Computed values

polar orthorhombic (Pca21) Hf0.5Zr0.5O2 with Si on 6.25% of the cation sites, (111) film at -2% biaxial strain, one quasi-random Hf15Zr15Si2O64 cell, uniform polarization reversal through the tetragonal structure
functional: DFT-r2SCAN
remark: not checked against measurements; the tetragonal structure is distorted
switching barrier: 8.3 meV per formula unit
energy of the reversed state relative to the start, with the dopants left in place: 5.0 meV per formula unit
spontaneous polarization (half the charge switched along c): 37.4 μC/cm²

polar orthorhombic (Pca21) Hf0.5Zr0.5O2 with Y on 6.25% of the cation sites and Ta on 6.25% of the cation sites, stress-free, one quasi-random Hf14Zr14Y2Ta2O64 cell, lowest unconstrained path found for polarization reversal in 32 formula units
functional: HSE06 on r2SCAN+rVV10 geometries
remark: not checked against measurements
switching barrier: 44.7 meV per formula unit